Calculated properties

## In2AlP2Sb (space group P3m1)
r2SCAN results
remark: without LO-TO splitting
maximum zone-center phonon frequency (no LO-TO splitting): 353 cm^-1

## SrSiN2 (space group I-42d)
PET-MAD-S 1.6 (machine-learned potential) results
remark: without LO-TO splitting
maximum zone-center phonon frequency (no LO-TO splitting): 921 cm^-1

## C15 TiCo2 (space group Fd-3m)
HSE12 results
remark: without LO-TO splitting
maximum zone-center phonon frequency (no LO-TO splitting): 375 cm^-1

## ScAlN2 (space group Cm), lattice fixed to that of ScGaN2
HSE06 results
remark: without LO-TO splitting
maximum zone-center phonon frequency (no LO-TO splitting): 714 cm^-1

## Ti3Pt3GeSi2 (space group Imm2)
r2SCAN results
remark: without LO-TO splitting
maximum zone-center phonon frequency (no LO-TO splitting): 364 cm^-1

## InAl2PAs2 (space group Imm2), at 2 gigapascals
PBEsol results
remark: without LO-TO splitting
maximum zone-center phonon frequency (no LO-TO splitting): 441 cm^-1

## Cu2ZrP2 (space group P-3m1)
PET-OMat-S (machine-learned potential) results
remark: without LO-TO splitting
maximum zone-center phonon frequency (no LO-TO splitting): 328 cm^-1

## CdRhNiHg (space group F-43m)
r2SCAN results
remark: without LO-TO splitting
maximum zone-center phonon frequency (no LO-TO splitting): 186 cm^-1